Simulation summary

Compound, Space group, Case, Theory, Remark, Isotropic ¹⁷O hyperfine constant A_iso [MHz], Anisotropic ¹⁷O hyperfine coupling constant b (A∥ = a + 2b) [MHz]
alpha-Al2O3, "R-3c, #167", "silver substitutional on aluminum (Ag_Al), charge -1, spin 1/2, about C1 symmetry, nucleus: O with 3 Al at 1.79 to 1.92 Å and 1 Ag at 2.31 Å, 2.31 Å from the atom with the most spin", r²SCAN on HSE06 geometries, in a test radical the isotropic part was over 25% off the all-electron value, -4.51, -4.18
monoclinic HfO2, -, "silicon substitutional on hafnium adjacent to the nitrogen interstitial (Si_Hf–N_i), charge +2, spin 1/2, about C1 symmetry, nucleus: O with 3 Hf at 2.05 to 2.13 Å, 2.51 Å from the atom with the most spin", r²SCAN on HSE06 geometries, in a test radical the isotropic part was over 25% off the all-electron value, -6.04, -2.35